Calculated properties

r2SCAN meta-GGA predicts that an O atom (neighbours Ga at 1.86 Å (which has 4 O), Zn at 1.92 Å (4 O), In at 2.22 Å (4 O); 2.57 Å from the defect) at an O vacancy holding one H (charge 0; as H on metal; the missing O was bonded to 2 In and 2 Zn; nearest metals Zn at 1.7 Å, Zn at 1.7 Å, In at 2.7 Å, Ga at 3.0 Å and In at 3.2 Å) in amorphous InGaZnO4 generated with a cooling rate of 270 K/ps (remark: not checked against measurements; a learned potential made the glass; the structure isn't a minimum in HSE06; it may ionize in a larger cell; this form is never the stable one in HSE06) has an isotropic component of the ¹⁷O hyperfine tensor of -55.6 MHz, a ¹⁷O hyperfine principal value (smallest in magnitude) of -42.7 MHz, a ¹⁷O hyperfine tensor eigenvalue of second-largest magnitude of -42.8 MHz and a principal ¹⁷O HFCC (largest in magnitude) of -81.4 MHz.